Computed values

With DFT (PBEsol), we obtain for 3C-SiC [F-43m] a ΔE relative to R3m of 0.39 meV per atom. With WC, we obtain for O3 Pb1 Ti1 [Amm2, No. 38] (remark: doubtful: it includes the strain energy of another functional's geometry) a ΔE relative to R3m of -0.97 meV per atom. With DFT-LDA, we obtain for In1 Se1 [P63/mmc, No. 194] (remark: doubtful: it includes the strain energy of another functional's geometry) a ΔE relative to R3m of 53.27 meV per atom. With LDA (VWN), we obtain for SrTiO3 [Amm2] (remark: doubtful: it includes the strain energy of another functional's geometry) a ΔE relative to R3m of -0.15 meV per atom. Calculations on hexagonal ZnS (started as wurtzite) with r2SCAN meta-GGA (remark: doubtful: it includes the strain energy of another functional's geometry) yield a ΔE relative to R3m of 0.70 meV per atom. Calculations on KNbO3 [Amm2] (started as Amm2) with r2SCAN meta-GGA (remark: doubtful: it includes the strain energy of another functional's geometry) yield a ΔE relative to R3m of 0.45 meV per atom. Calculations on cubic perovskite BaTiO3 with DFT (PBE) (remark: doubtful: it includes the strain energy of another functional's geometry) yield a ΔE relative to R3m of 10.91 meV per atom. Calculations on Cd2 Se1 Te1 [P-4m2, No. 115] with PET-OMat-S (machine-learned potential) yield a ΔE relative to R3m of -4.28 meV per atom. With PET-MAD-S 1.6 (machine-learned potential), we obtain for zinc-blende SiSn a ΔE relative to R3m of -4.11 meV per atom. Calculations on γ-CuI [F-43m, No. 216] with optB88-vdW yield a ΔE relative to R3m of -1.90 meV per atom. With WC, we obtain for Bi1 Sb1 [Fm-3m, No. 225] (remark: doubtful: it includes the strain energy of another functional's geometry) a ΔE relative to R3m of 24.43 meV per atom. With r2SCAN meta-GGA, we obtain for Ge1 Te1 [P63mc, No. 186] (remark: doubtful: it includes the strain energy of another functional's geometry) a ΔE relative to R3m of 156.3 meV per atom.